Simulation summary

EuMg (space group Pm-3m); PW91; net magnetic moment: 3.58 μB per atom
V₂W₂ScHf (space group Imm2); WC; density of states within about 0.4 eV of the Fermi level: 1.543 states/eV per atom
wurtzite AgBr (space group P63mc), (11-20) surface, 8.7 Å film; r2SCAN meta-GGA (remark: doubtful: it includes the strain energy of another functional's geometry); surface energy: 0.11 J/m²
SnGeSi10 (space group P1); DFT (PBEsol); lattice constant a: 3.918 Å; lattice constant b: 7.835 Å; lattice constant c: 8.766 Å; density: 3.071 g/cm³; mean distance to the nearest neighbour: 2.375 Å; mean distance from Sn to its 4 nearest neighbours: 2.531 Å
ZnTe (space group P63mc), (10-10) surface, 3.7 Å film; DFT (PBEsol); surface energy: 0.28 J/m² [experiment: ZnTe (F-43m): surface energy = 0.56 J/m² ((110) face, fracture energy, fracture experiments)]
WMoS2Se2 (space group P3m1), neutral Se vacancy (next to 3 W), 24-atom cell, from the pure elements; DFT (PBEsol) (remark: doubtful: it includes the strain energy of another functional's geometry); formation energy: 2.98 eV
fct PtCo, (110) slab, 5.6 Å thick film; DFT (PBE); density of states within about 0.2 eV of the Fermi level: 1.643 states/eV per atom; largest spin moment on one atom: 2.094 μB
trigonal Mg₃Sb₂, point defect V_Sb⁰, (0001) biaxial strain ε = -1.5%, 45-atom cell, Mg-rich limit; PET-OMAD-S (machine-learned potential); formation energy: 0.83 eV
ordered Mg₀.₅Zn₀.₅WO₄ (space group P2), point defect Mo_W (site 2 of 2), on 1 of 4 sublattice sites; HSE06@PBE; calculated widest gap near the Fermi level: 4.625 eV; calculated gap between filled and empty levels: 4.625 eV
Al₅In (space group C2/m), (010) slab, 4.5 Å thick film; DFT (PBE) (remark: doubtful); density of states within about 0.2 eV of the Fermi level: 0.472 states/eV per atom
LiScCoH5 (space group P4/nmm), Hf substituting for Sc, 1 in 4; PBE0 (remark: doubtful); net spin moment of the cell: 0.500 μB; largest spin moment on one atom: 0.123 μB
Co₂La₂O₃Se₂ (space group I4/mmm), (100) slab, 4.0 Å thick film; r2SCAN meta-GGA (remark: not the ground state); density of states within about 0.2 eV of the Fermi level: 0.396 states/eV per atom; spin polarisation near the Fermi level: 9.14 %; largest spin moment on one atom: 2.175 μB
ordered InP₀.₅Sb₀.₅ (space group R3m); PBE+D3 (remark: doubtful: it includes the strain energy of another functional's geometry); formation energy: -0.14 eV per atom
Mo₃W₂NbC₆ (space group P3m1), point defect B_C (site 2 of 6), 5.56% B substitution; DFT-LDA; density of states within about 0.4 eV of the Fermi level: 0.338 states/eV per atom
Ni₂SrGe₂ (space group I4/mmm), (100) slab, 8.4 Å thick film; DFT (PBEsol); density of states within about 0.2 eV of the Fermi level: 0.590 states/eV per atom
ZrSiO4 (space group I41/amd), (110) surface, 7.0 Å film; r2SCAN meta-GGA; mean distance to the nearest neighbour: 1.719 Å; distance between the film's outermost nuclei: 6.548 Å; shortest distance between two atoms: 1.625 Å
GaPd₂ (space group Pnma), (010) slab, 6.2 Å thick film; DFT (PBE); density of states within about 0.2 eV of the Fermi level: 0.443 states/eV per atom
AgNa₃F₄ (space group Pm-3m); DFT (PBEsol); mean electron effective mass: 0.49 electron masses
TlAgTiMg, (110) slab, around 10 angstroms thick, outermost thallium swapped out for indium; DFT (PBE); mean distance to the nearest neighbour: 2.857 Å; height between the outermost atoms: 8.032 Å; distance from a replaced site to the nearest atom of the rest of the film: 2.882 Å
ordered GaP₀.₂As₀.₈ (space group Cm), point defect Hg_Ga (site 3 of 5), on 1 of 15 sublattice sites; r2SCAN meta-GGA; lattice constant a: 13.26 Å; lattice constant b: 3.979 Å; lattice constant c: 9.781 Å; mean distance from the doped site to its 4 nearest neighbours: 2.585 Å; change in volume per atom: 1.315 %
Co₂LiO₄ (space group P2/m), point defect V_Li⁰, 28-atom host supercell; DFT (PBE); mean outward shift of the defect site's first shell of neighbours: 0.042 Å; largest shift of a host atom: 0.247 Å
Zr4CP4 (space group I4/mmm), (100) surface, 4.6 Å film; HSE06+D3(BJ); calculated smallest direct gap: 1.161 eV
ZrHfCN (space group P4/mmm), point defect V_Zr⁰, 32-atom supercell, elemental reference states; r2SCAN meta-GGA; formation energy: 6.08 eV
ordered Ta₀.₅Nb₀.₅P₂ (space group Cm), (010) slab, 4.9 Å thick film; DFT (PBEsol); mean distance to the nearest neighbour: 2.380 Å; distance between the film's outermost nuclei: 3.288 Å; shortest distance between two atoms: 2.163 Å